Calculated properties

## ZnO in the P63mc structure containing 8.8×10²⁰ fluorine impurities per cubic centimeter on 2.08% of the oxygen lattice positions, periodic array of neutral dopants, at the undoped r2SCAN lattice, no spin-orbit coupling
HSE06 on r2SCAN geometries results
remark: not checked against measurements
Fermi level above the conduction band edge (undoped host with as many electrons in jellium): 1.038 eV

## InGaZnO4 in the R3m structure with 11.1% Zr occupancy of the Zn positions (dopant density 1.4×10²¹ cm⁻³), crystal with Ga and Zn in separate layers, periodic array of neutral dopants, at the undoped r2SCAN lattice, no spin-orbit coupling
LAK on r2SCAN geometries results
remark: not checked against measurements
Fermi level above the conduction band edge (undoped host with as many electrons in jellium): 1.855 eV

## SnO2 (P42/mnm) with Cl on 2.08% of the O sites (1.1×10²¹ cm⁻³), periodic array of neutral dopants, at the undoped r2SCAN lattice, site symmetry mm2, no spin-orbit coupling
LAK on r2SCAN geometries results
remark: not checked against measurements; another form is close in energy, and other methods may prefer it
Fermi level above the conduction band edge: 1.242 eV

## SiGe (F-43m) with Sb on 3.12% of the Ge sites (7.3×10²⁰ cm⁻³), ordered alloy, periodic array of neutral dopants, at the undoped r2SCAN lattice, no spin-orbit coupling
LAK on r2SCAN geometries results
remark: not checked against measurements
Fermi level above the conduction band edge (undoped host with as many electrons in jellium): 0.226 eV

## InGaZnO4 (space group R3m) with 6.25% Si substitution on the Zn sublattice (7.7×10²⁰ cm⁻³), crystal with Ga and Zn in separate layers, periodic array of neutral dopants, at the undoped r2SCAN lattice, site symmetry m, no spin-orbit coupling
LAK on r2SCAN geometries results
remark: not checked against measurements
Fermi level above the conduction band edge (undoped host with as many electrons in rigid bands): 1.387 eV
density of states at the Fermi level (undoped host with as many electrons in rigid bands): 2.2e+21 per eV per cm³

## chlorine-doped β-Ga2O3 (C2/m) at a doping level of 9.5×10²⁰ cm⁻³ (1.67% of the oxygen sites), periodic array of neutral dopants, site beside 3 Ga (1 of them tetrahedral), at the undoped r2SCAN lattice, no spin-orbit coupling
r²SCAN results
remark: not checked against measurements
Fermi level above the conduction band edge: 1.036 eV

## bulk SiGe (F-43m) in which 3.7% of the germanium sites are occupied by antimony (impurity density 8.7×10²⁰ cm⁻³), ordered alloy, periodic array of neutral dopants, at the undoped r2SCAN lattice, no spin-orbit coupling
r²SCAN results
remark: not checked against measurements
Fermi level above the conduction band edge: 0.260 eV

## bulk GaAs (F-43m) in which 1.56% of the arsenic sites are occupied by selenium (impurity density 3.4×10²⁰ cm⁻³), periodic array of neutral dopants, at the undoped r2SCAN lattice, no spin-orbit coupling
LAK on r2SCAN geometries results
remark: not checked against measurements; the sampled k-points may miss some valleys
Fermi level above the conduction band edge: 0.520 eV

## chlorine-doped β-Ga2O3 (C2/m) at a doping level of 6.3×10²⁰ cm⁻³ (1.11% of the oxygen sites), periodic array of neutral dopants, site beside 3 Ga (1 of them tetrahedral), at the undoped r2SCAN lattice, no spin-orbit coupling
TASK on r2SCAN geometries results
remark: not checked against measurements
Fermi level above the conduction band edge (undoped host with as many electrons in rigid bands): 0.773 eV
density of states at the Fermi level (undoped host with as many electrons in rigid bands): 1.4e+21 per eV per cm³

## InGaZnO4 in the R3m structure with 11.1% Si occupancy of the Zn positions (dopant density 1.4×10²¹ cm⁻³), crystal with Ga and Zn in separate layers, periodic array of neutral dopants, at the undoped r2SCAN lattice, no spin-orbit coupling
r²SCAN results
remark: not checked against measurements
Fermi level above the conduction band edge (undoped host with as many electrons in rigid bands): 1.875 eV
density of states at the Fermi level (undoped host with as many electrons in rigid bands): 3.1e+21 per eV per cm³

## La-substituted ZnO (P63mc, Zn-site dopant fraction 2.78%, dopant concentration 1.2×10²¹ cm⁻³), periodic array of neutral dopants, at the undoped r2SCAN lattice, no spin-orbit coupling
TASK on r2SCAN geometries results
remark: not checked against measurements
Fermi level above the conduction band edge (undoped host with as many electrons in rigid bands): 1.139 eV
density of states at the Fermi level (undoped host with as many electrons in rigid bands): 2e+21 per eV per cm³

## heavily tantalum-doped β-Ga2O3 (C2/m) with dopants occupying 4.17% of the gallium sites (1.6×10²¹ atoms/cm³), periodic array of neutral dopants, site beside 6 O, at the undoped r2SCAN lattice, no spin-orbit coupling
LAK on r2SCAN geometries results
remark: not checked against measurements
Fermi level above the conduction band edge (undoped host with as many electrons in rigid bands): 1.339 eV
density of states at the Fermi level (undoped host with as many electrons in rigid bands): 2.3e+21 per eV per cm³